{"compound": "He2Ba2CuScO4", "space_group": "P4/mmm", "method": "HSE06", "calculated direct band gap [eV]": 3.98, "calculated electronic band gap Eg with SOC included [eV]": 3.57}
{"compound": "L21 Ni2TiGa", "method": "r²SCAN", "rigidity modulus [GPa]": 56, "modulus of elasticity [GPa]": 152}
{"compound": "Zr3GeO8", "space_group": "I-42m", "method": "r²SCAN", "rigidity modulus [GPa]": 64.9, "modulus of elasticity [GPa]": 177}
{"compound": "ZnBeGe2N4", "space_group": "I-4", "system": "Co_i", "method": "r²SCAN", "remark": "with the framework broken", "binding energy Eb of one inserted Co atom [eV]": -5.03}
{"compound": "C15 YFe2", "space_group": "Fd-3m", "system": "(311)-oriented surface", "method": "r2SCAN+rVV10", "E_surf [J/m2]": 1.67}
{"compound": "CaZn2F6", "space_group": "P-31m", "method": "r²SCAN", "mean atomic volume [Å³ per atom]": 13.0}
{"compound": "beta-GaN", "system": "(110)-oriented surface", "method": "r2SCAN+rVV10", "semilocal EA [eV]": 3.94, "ionisation potential from a semi-local functional [eV]": 6.11, "observed": "GaN (P63mc): electron affinity = 4.06 eV (approximate), ionisation energy = 7.5 eV (p-type; sum of electron affinity and band gap)"}
{"compound": "LaPt2Al", "space_group": "Pnma", "method": "r²SCAN", "surface energy weighted by Wulff facet area fractions [J/m2]": 1.205, "Wulff area ratio A_{hkl}/A_total for the dominant form [%]": 27, "flatness of the equilibrium crystal shape": 1.06, "elongation of the equilibrium crystal habit": 1.13, "equilibrium crystal shape (ECS) sphericity Ψ": 0.95, "energy of formation for a particle 5 nanometres in size [eV per atom]": -1.003}